PBEsol + transition-state theory with r²SCAN vibrations run on orthorhombic PdSi (palladium monosilicide) (space group Pnma, orthorhombic), stoichiometric crystal (remark: the same calculation in r2SCAN missed its lab check on diffusion in compounds; a lower path may exist) finished: Arrhenius activation energy of the a-axis net-transport diffusion coefficient (not the tracer one) of Pd at 300 °C = 2.60 eV, lg D of Pd parallel to a at 100 °C, mass-transport diffusivity rather than tracer diffusivity, D in cm² s⁻¹ = -37.1, lg D of Pd parallel to a at 300 °C, mass-transport diffusivity rather than tracer diffusivity, D in cm² s⁻¹ = -24.8, lg D of Pd parallel to a at 400 °C, mass-transport diffusivity rather than tracer diffusivity, D in cm² s⁻¹ = -21.4
RPBE + transition-state theory with r²SCAN vibrations run on trigonal Pd2Al3 (space group P-3m1, trigonal), 0.2 at.% excess Pd (remark: the same calculation in r2SCAN missed its lab check on diffusion in compounds; a lower path may exist) finished: in-plane (basal) diffusion activation energy Q of Pd at 300 °C (net atomic transport, not tracer) = 1.87 eV, log10 of the mass-transport (not tracer) diffusion coefficient of Pd in cm²/s at 100 °C in the basal plane = -28.0, log10 of the mass-transport (not tracer) diffusion coefficient of Pd in cm²/s at 300 °C in the basal plane = -19.2, log10 of the mass-transport (not tracer) diffusion coefficient of Pd in cm²/s at 400 °C in the basal plane = -16.7